[DFT-r2SCAN] extra Sn atom in organosilicate glass (SiCOH) with one methyl group to each Si, charge +2, mean over cells' lowest sites (remark: this method missed its lab check; the glass is a bond-switching model): d_min(Sn–X), X = any neighbouring atom = 2.31 Å
[DFT-r2SCAN] aluminium nitride (P63mc, No. 186), Al-site Sn at an a-type TED, Burgers vector 1/3⟨11-20⟩, line along [0001], glide plane (1-100), core structure: 4 ring, one defect per 10.0 Å of line: nearest-neighbour distance of Sn in the bulk, charge state +1 = 2.03 Å, Löwdin atomic charge on Sn in the bulk (q = +1) = 1.47 e